crystal & space group & system & functional & remark & result \\
\hline
monoclinic HfO2 & P21/c & Tc on Hf's site, net spin 3 μB at charge 0 and 2 μB at charge -1 & DFT-r2SCAN & the host also self-traps holes; such energies were too low in their lab check & vertical photoluminescence energy for hole capture at charge -1 2.55 eV; vertical photoionization energy for hole emission from charge state 0 4.09 eV \\
4H-CSi & - & O replacing C paired with a Si vacancy (O(C)–V(Si)), on a hexagonal C lattice site and a quasi-cubic Si lattice site, total spin moment 1 μB in the -1 charge state and 0 μB in the -2 charge state & DFT-HSE06 & such energies were too low in their lab check & vertical luminescence energy for conduction-band electron capture, initial defect charge -1 0.42 eV; vertical photoionization energy for electron emission from charge state -2 1.17 eV; vertical photoluminescence energy for hole capture at charge -2 1.97 eV; vertical photoionization energy for hole emission from charge state -1 2.72 eV \\
diamond cubic Si & #227 & substitutional Zn dopant paired with H in an interstitial position (Zn(Si)–Hᵢ), total magnetization (μB): 1 for q = 0, 0 for q = -1 & DD-r²SCAN & such values missed their lab check & vertical luminescence energy for conduction-band electron capture, initial defect charge 0 0.76 eV; vertical photoionization energy for hole emission from charge state 0 0.39 eV \\
α-quartz O₂Si & - & Ir replacing Si (Ir(Si)), total magnetization (μB): 2 for q = -1, 1 for q = -2 & DFT-HSE06 & such energies were too low in their lab check & vertical luminescence energy for conduction-band electron capture, initial defect charge -1 0.17 eV; vertical photoionization energy for electron emission from charge state -2 2.47 eV; vertical photoluminescence energy for hole capture at charge -2 5.35 eV; vertical photoionization energy for hole emission from charge state -1 7.65 eV \\